DFT results

hybrid DFT (HSE06) run on MgZrF6 (Fm-3m), Nb substituting for Zr, 1 in 4 finished: calculated largest spacing between adjacent energy levels near the Fermi level = 5.436 eV, calculated HOMO-LUMO gap = 2.262 eV, net spin magnetization integrated over the cell = 1 μ_B, largest atomic spin magnetic moment = 0.817 μ_B
DFT (LDA) run on Ca2MgO3 (P-3m1), (11-20) surface, 4.9 Å film (remark: doubtful: it includes the strain energy of another functional's geometry) finished: surface energy γ = 2.08 J/m²
r²SCAN+rVV10 run on Cu2HgSnTe4 (I-42m), Mn substituting for Hg, 1 in 4 (remark: doubtful: the moment doesn't fit the electron count, so bands are partly filled on this k-mesh) finished: calculated HOMO-LUMO gap = 0.000 eV
DD-r²SCANH run on sanmartinite (zinc tungstate) finished: calculated largest spacing between adjacent energy levels near the Fermi level = 4.803 eV, calculated HOMO-LUMO gap = 4.803 eV
DFT (r2SCAN) run on monoclinic CaRuZn (C2/m), La_Ca, 1 in 12 finished: density of states within about 0.4 eV of the Fermi energy = 0.608 states/eV per atom
HISS+SOC run on (100) monoclinic K₂HOBr surface (P2₁/m), 12.6 Å film finished: valence band maximum below the vacuum level = 6.12 eV
DFT (PBEsol) run on rhombohedral Ga₃AlP₂Sb₂ (R3m), Zn_Ga (site 1 of 3), 1 in 12 finished: substitution energy = 0.06 eV
hybrid DFT (HSE06) run on tetragonal TaV₂Ga (P4/mmm), Sn_Ga, 12.5% Sn finished: density of states within about 0.4 eV of the Fermi energy = 0.598 states/eV per atom